DFT results

Q: What does DFT (r2SCAN) give for Mg₄RhCu (I422)?
A: The D(E_F) is 0.19 per eV per atom.

Task: estimate the r2SCAN+rVV10 result for Ba2Ga2As2P (C2/m).
Answer: D(E_F) 0.15 per eV per atom

Task: estimate the DFT (r2SCAN) result for V₆Ga₂P (P-62m).
Answer: D(E_F) 0.57 per eV per atom

Task: estimate the DFT (r2SCAN) result for HoCo₄B (P6/mmm).
Answer: D(E_F) 0.57 per eV per atom

Task: estimate the DFT (r2SCAN) result for Ti₅Si₄ (Pnma).
Answer: D(E_F) 0.52 per eV per atom

Task: estimate the DFT (r2SCAN) result for Sc3Rh2In3 (P-62m).
Answer: D(E_F) 0.56 per eV per atom

Task: estimate the DFT (r2SCAN) result for TiPd6Sn (P4/mmm).
Answer: D(E_F) 0.23 per eV per atom

Q: What does DFT (r2SCAN) give for Zr12Co5Bi (Immm)?
A: The D(E_F) is 0.73 per eV per atom.

Q: What does r2SCAN+rVV10 give for AgTa₄Se₆S₂ (C2/m)?
A: The D(E_F) is 0.34 per eV per atom.

Q: What does DFT (r2SCAN) give for Ti₃NiIr₂InAl₂ (Amm2)?
A: The D(E_F) is 0.19 per eV per atom.

Task: estimate the DFT (r2SCAN) result for La5In2Ga (Pbam).
Answer: D(E_F) 0.67 per eV per atom

Task: estimate the DFT (r2SCAN) result for Pd₂Au₄Bi₃ (C2/m).
Answer: D(E_F) 0.34 per eV per atom

Q: What does DFT (r2SCAN) give for Ti₈Al₃ (C2/m)?
A: The D(E_F) is 0.68 per eV per atom.

Q: What does r2SCAN+rVV10 give for Y3SiTe2 (Immm)?
A: The D(E_F) is 0.33 per eV per atom.

Q: What does DFT (r2SCAN) give for HfCuGaAl (Pmmm)?
A: The D(E_F) is 0.30 per eV per atom.

Q: What does DFT (r2SCAN) give for MgZr₂Zn₃ (P4/mmm)?
A: The D(E_F) is 0.58 per eV per atom.

Q: What does DFT (r2SCAN) give for Mg2Pd2Zn15 (R-3m)?
A: The D(E_F) is 0.22 per eV per atom.

Q: What does DFT (r2SCAN) give for Ba2Pd6SiB (R-3m)?
A: The D(E_F) is 0.54 per eV per atom.

Task: estimate the DFT (r2SCAN) result for Zr5Pt3 (P63/mcm).
Answer: D(E_F) 0.97 per eV per atom

Task: estimate the DFT (r2SCAN) result for TiRhPdGe (I-4m2).
Answer: D(E_F) 0.66 per eV per atom

Task: estimate the DFT (r2SCAN) result for HfZrAl₂ (P4/mmm).
Answer: D(E_F) 0.65 per eV per atom

Task: estimate the DFT (r2SCAN) result for Sc₅Ga₂Sn (I4/mcm).
Answer: D(E_F) 0.66 per eV per atom

Q: What does DFT (r2SCAN) give for SrNi2GeN (Cmcm)?
A: The D(E_F) is 0.48 per eV per atom.

Q: What does DFT (r2SCAN) give for Sc3Au4Zn2In2 (P-3m1)?
A: The D(E_F) is 0.52 per eV per atom.